Simulation summary

We ran r2SCAN meta-GGA on ordered SnS$_{0.4}$Te$_{0.6}$ [#8] (remark: without LO-TO splitting) and found that its maximum zone-center phonon frequency (no LO-TO splitting) is 209 1/cm. We ran PET-OMat-S (machine-learned potential) on BaY3Al8 [P3m1] (remark: without LO-TO splitting) and found that its maximum zone-center phonon frequency (no LO-TO splitting) is 344 1/cm.